DFT results

## Al₀.₆₂₅Ga₀.₃₇₅As/GaP₀.₆₈₇₅Sb₀.₃₁₂₅ heterojunction, pseudomorphic on AlAs(001)
HSE06+SOC results
electron barrier from Al₀.₆₂₅Ga₀.₃₇₅As into GaP₀.₆₈₇₅Sb₀.₃₁₂₅: -0.00519 eV
hole barrier from Al₀.₆₂₅Ga₀.₃₇₅As into GaP₀.₆₈₇₅Sb₀.₃₁₂₅: -0.528 eV
calculated band gap E_g of Al₀.₆₂₅Ga₀.₃₇₅As: 1.96 eV
calculated band gap E_g of GaP₀.₆₈₇₅Sb₀.₃₁₂₅: 1.43 eV

## Al0.1875Ga0.8125N/Al0.3125Ga0.6875N on Al0.1875Ga0.8125N(10−10)
HSE06+SOC results
electron barrier from Al₀.₁₈₇₅Ga₀.₈₁₂₅N into Al₀.₃₁₂₅Ga₀.₆₈₇₅N: 0.120 eV
calculated band gap E_g of Al₀.₁₈₇₅Ga₀.₈₁₂₅N: 3.62 eV
calculated band gap E_g of Al₀.₃₁₂₅Ga₀.₆₈₇₅N: 3.82 eV

## Si₀.₄₃₇₅Ge₀.₅₆₂₅/Si₀.₆₂₅Ge₀.₃₇₅ heterojunction, pseudomorphic on Si₀.₄₃₇₅Ge₀.₅₆₂₅(001)
HSE06+SOC results
electron barrier from Si₀.₄₃₇₅Ge₀.₅₆₂₅ into Si₀.₆₂₅Ge₀.₃₇₅: -0.192 eV
hole barrier from Si₀.₄₃₇₅Ge₀.₅₆₂₅ into Si₀.₆₂₅Ge₀.₃₇₅: 0.115 eV
calculated band gap E_g of Si₀.₄₃₇₅Ge₀.₅₆₂₅: 0.958 eV
calculated band gap E_g of Si₀.₆₂₅Ge₀.₃₇₅: 0.880 eV

## GaAs₀.₁₂₅P₀.₈₇₅/In₀.₁₂₅Ga₀.₈₇₅P heterojunction, pseudomorphic on GaAs(001)
HSE06+SOC results
electron barrier from GaAs₀.₁₂₅P₀.₈₇₅ into In₀.₁₂₅Ga₀.₈₇₅P: 0.0507 eV
hole barrier from GaAs₀.₁₂₅P₀.₈₇₅ into In₀.₁₂₅Ga₀.₈₇₅P: 0.0810 eV
calculated band gap E_g of GaAs₀.₁₂₅P₀.₈₇₅: 1.61 eV
calculated band gap E_g of In₀.₁₂₅Ga₀.₈₇₅P: 1.75 eV

## K₀.₅Ag₀.₅TaO₃/SrSnO₃ heterojunction, pseudomorphic on CaSnO₃(001)
a dielectric-dependent hybrid+SOC results
remark: this method failed a lab check: barrier for electrons
electron barrier from K₀.₅Ag₀.₅TaO₃ into SrSnO₃: 0.152 eV

## KTa₀.₇₅Sb₀.₂₅O₃/KNbO₃ heterojunction, pseudomorphic on CaZrO₃(001)
a dielectric-dependent hybrid+SOC results
remark: this method failed a lab check: barrier for electrons
electron barrier from KTa₀.₇₅Sb₀.₂₅O₃ into KNbO₃: -0.855 eV

## SrHf0.5Ti0.5O3/LaScO3 on BaSn0.5Ge0.5O3(001)
a dielectric-dependent hybrid+SOC results
remark: this method failed a lab check: barrier for electrons
electron barrier from SrHf₀.₅Ti₀.₅O₃ into LaScO₃: 1.64 eV

## SrZr₀.₅Sn₀.₅O₃/KTaO₃ heterojunction, pseudomorphic on SrZr₀.₅Sn₀.₅O₃(001)
a dielectric-dependent hybrid+SOC results
remark: this method failed a lab check: barrier for electrons
electron barrier from SrZr₀.₅Sn₀.₅O₃ into KTaO₃: -2.45 eV

## Hg₀.₀₆₂₅Mg₀.₉₃₇₅S₀.₁₂₅Te₀.₈₇₅/Hg₀.₄₃₇₅Cd₀.₅₆₂₅Te heterojunction, pseudomorphic on Hg₀.₃₁₂₅Mg₀.₆₈₇₅Te(001)
HSE06+SOC results
electron barrier from Hg₀.₀₆₂₅Mg₀.₉₃₇₅S₀.₁₂₅Te₀.₈₇₅ into Hg₀.₄₃₇₅Cd₀.₅₆₂₅Te: -1.14 eV
hole barrier from Hg₀.₀₆₂₅Mg₀.₉₃₇₅S₀.₁₂₅Te₀.₈₇₅ into Hg₀.₄₃₇₅Cd₀.₅₆₂₅Te: -0.752 eV
calculated band gap E_g of Hg₀.₀₆₂₅Mg₀.₉₃₇₅S₀.₁₂₅Te₀.₈₇₅: 2.40 eV
calculated band gap E_g of Hg₀.₄₃₇₅Cd₀.₅₆₂₅Te: 0.507 eV

## ZnSe/MgSe on MgS0.5Se0.5(001)
HSE06+SOC results
electron barrier from ZnSe into MgSe: 0.468 eV
hole barrier from ZnSe into MgSe: 0.926 eV
calculated band gap E_g of ZnSe: 2.15 eV
calculated band gap E_g of MgSe: 3.54 eV

## AlAs/AlAs₀.₈₇₅Sb₀.₁₂₅ heterojunction, pseudomorphic on AlAs(001)
HSE06+SOC results
electron barrier from AlAs into AlAs₀.₈₇₅Sb₀.₁₂₅: -0.0481 eV
hole barrier from AlAs into AlAs₀.₈₇₅Sb₀.₁₂₅: -0.298 eV
calculated band gap E_g of AlAs: 1.99 eV
calculated band gap E_g of AlAs₀.₈₇₅Sb₀.₁₂₅: 1.65 eV

## AlAs/Al0.9375Ga0.0625As0.625Sb0.375 on GaAs0.75Sb0.25(001)
HSE06+SOC results
electron barrier from AlAs into Al₀.₉₃₇₅Ga₀.₀₆₂₅As₀.₆₂₅Sb₀.₃₇₅: 0.172 eV
hole barrier from AlAs into Al₀.₉₃₇₅Ga₀.₀₆₂₅As₀.₆₂₅Sb₀.₃₇₅: -0.544 eV
calculated band gap E_g of AlAs: 1.83 eV
calculated band gap E_g of Al₀.₉₃₇₅Ga₀.₀₆₂₅As₀.₆₂₅Sb₀.₃₇₅: 1.46 eV

## In₀.₇₅Al₀.₂₅As/InAs₀.₆₈₇₅P₀.₃₁₂₅ heterojunction, pseudomorphic on GaSb(001)
HSE06+SOC results
electron barrier from In₀.₇₅Al₀.₂₅As into InAs₀.₆₈₇₅P₀.₃₁₂₅: -0.169 eV
hole barrier from In₀.₇₅Al₀.₂₅As into InAs₀.₆₈₇₅P₀.₃₁₂₅: 0.0102 eV
calculated band gap E_g of In₀.₇₅Al₀.₂₅As: 0.631 eV
calculated band gap E_g of InAs₀.₆₈₇₅P₀.₃₁₂₅: 0.472 eV

## Si₀.₄₃₇₅Ge₀.₅₆₂₅/Si₀.₈₇₅Sn₀.₁₂₅ heterojunction, pseudomorphic on Si₀.₈₇₅Sn₀.₁₂₅(110)
HSE06+SOC results
electron barrier from Si₀.₄₃₇₅Ge₀.₅₆₂₅ into Si₀.₈₇₅Sn₀.₁₂₅: -0.263 eV
hole barrier from Si₀.₄₃₇₅Ge₀.₅₆₂₅ into Si₀.₈₇₅Sn₀.₁₂₅: 0.118 eV
calculated band gap E_g of Si₀.₄₃₇₅Ge₀.₅₆₂₅: 0.984 eV
calculated band gap E_g of Si₀.₈₇₅Sn₀.₁₂₅: 0.839 eV

## InP/In₀.₉₃₇₅Al₀.₀₆₂₅As₀.₂₅P₀.₇₅ heterojunction, pseudomorphic on InP(001)
HSE06+SOC results
electron barrier from InP into In₀.₉₃₇₅Al₀.₀₆₂₅As₀.₂₅P₀.₇₅: -0.0308 eV
hole barrier from InP into In₀.₉₃₇₅Al₀.₀₆₂₅As₀.₂₅P₀.₇₅: -0.128 eV
calculated band gap E_g of InP: 1.38 eV
calculated band gap E_g of In₀.₉₃₇₅Al₀.₀₆₂₅As₀.₂₅P₀.₇₅: 1.23 eV

## β-In₀.₂₅Ga₁.₇₅O₃/β-Al₁.₂₅In₀.₅Ga₀.₂₅O₃ heterojunction, pseudomorphic on β-Ga₂O₃(010)
a dielectric-dependent hybrid+SOC results
electron barrier from β-In₀.₂₅Ga₁.₇₅O₃ into β-Al₁.₂₅In₀.₅Ga₀.₂₅O₃: 0.631 eV
calculated band gap E_g of β-In₀.₂₅Ga₁.₇₅O₃: 4.85 eV
calculated band gap E_g of β-Al₁.₂₅In₀.₅Ga₀.₂₅O₃: 5.59 eV

## In0.5Ga0.5As/In0.625Al0.25Ga0.125P on InP(001)
HSE06+SOC results
electron barrier from In₀.₅Ga₀.₅As into In₀.₆₂₅Al₀.₂₅Ga₀.₁₂₅P: 0.636 eV
hole barrier from In₀.₅Ga₀.₅As into In₀.₆₂₅Al₀.₂₅Ga₀.₁₂₅P: 0.441 eV
calculated band gap E_g of In₀.₅Ga₀.₅As: 0.652 eV
calculated band gap E_g of In₀.₆₂₅Al₀.₂₅Ga₀.₁₂₅P: 1.73 eV

## Al0.75Ga0.25N/Al0.25Ga0.75N on AlN(0001)
HSE06+SOC results
electron barrier from Al₀.₇₅Ga₀.₂₅N into Al₀.₂₅Ga₀.₇₅N: -0.668 eV
calculated band gap E_g of Al₀.₇₅Ga₀.₂₅N: 5.04 eV
calculated band gap E_g of Al₀.₂₅Ga₀.₇₅N: 3.86 eV

## Si0.125Ge0.875/In0.5Al0.3125Ga0.1875P on Ge(110)
HSE06+SOC results
remark: this method failed a lab check: barrier for electrons
electron barrier from Si₀.₁₂₅Ge₀.₈₇₅ into In₀.₅Al₀.₃₁₂₅Ga₀.₁₈₇₅P: 0.302 eV

## In₀.₃₇₅Al₀.₁₈₇₅Ga₀.₄₃₇₅As/In₀.₅Ga₀.₅As heterojunction, pseudomorphic on In₀.₃₇₅Al₀.₆₂₅As(001)
HSE06+SOC results
electron barrier from In₀.₃₇₅Al₀.₁₈₇₅Ga₀.₄₃₇₅As into In₀.₅Ga₀.₅As: -0.226 eV
hole barrier from In₀.₃₇₅Al₀.₁₈₇₅Ga₀.₄₃₇₅As into In₀.₅Ga₀.₅As: -0.120 eV
calculated band gap E_g of In₀.₃₇₅Al₀.₁₈₇₅Ga₀.₄₃₇₅As: 1.05 eV
calculated band gap E_g of In₀.₅Ga₀.₅As: 0.703 eV

## LaGa₀.₅Sc₀.₅O₃/Y₀.₅Bi₀.₅LuO₃ heterojunction, pseudomorphic on BaTiO₃(001)
a dielectric-dependent hybrid+SOC results
remark: this method failed a lab check: barrier for electrons
electron barrier from LaGa₀.₅Sc₀.₅O₃ into Y₀.₅Bi₀.₅LuO₃: -1.44 eV

## Si0.3125Ge0.6875/Si0.5Ge0.5 on Si0.5Ge0.5(001)
HSE06+SOC results
electron barrier from Si₀.₃₁₂₅Ge₀.₆₈₇₅ into Si₀.₅Ge₀.₅: -0.121 eV
hole barrier from Si₀.₃₁₂₅Ge₀.₆₈₇₅ into Si₀.₅Ge₀.₅: 0.197 eV
calculated band gap E_g of Si₀.₃₁₂₅Ge₀.₆₈₇₅: 0.892 eV
calculated band gap E_g of Si₀.₅Ge₀.₅: 0.968 eV

## Hg₀.₃₁₂₅Zn₀.₆₈₇₅S₀.₃₁₂₅Se₀.₆₈₇₅/GaAs₀.₆₂₅P₀.₁₈₇₅Sb₀.₁₈₇₅ heterojunction, pseudomorphic on Ge(110)
HSE06+SOC results
remark: this method failed a lab check: barrier for electrons
electron barrier from Hg₀.₃₁₂₅Zn₀.₆₈₇₅S₀.₃₁₂₅Se₀.₆₈₇₅ into GaAs₀.₆₂₅P₀.₁₈₇₅Sb₀.₁₈₇₅: 0.539 eV

## In0.1875Al0.8125N/Al0.125Ga0.875N on GaN(0001)
HSE06+SOC results
electron barrier from In₀.₁₈₇₅Al₀.₈₁₂₅N into Al₀.₁₂₅Ga₀.₈₇₅N: -0.171 eV
calculated band gap E_g of In₀.₁₈₇₅Al₀.₈₁₂₅N: 3.67 eV
calculated band gap E_g of Al₀.₁₂₅Ga₀.₈₇₅N: 3.47 eV